compound & symmetry & method & remark & ΔHf [eV atom⁻¹] \\
\hline
CdS3Te2Zn4 & Imm2, No. 44 & TPSS & doubtful: it includes the strain energy of another functional's geometry & -0.56 \\
CuAgB2S2Se2 & C2 & r2SCAN+D4 & - & -0.28 \\
CHf2N3Zr2 & Cmmm, No. 65 & DFT-PBEsol & - & -1.72 \\
MnSn2Te4 & C2/m, No. 12 & rVV10 & doubtful: it includes the strain energy of another functional's geometry & -0.13 \\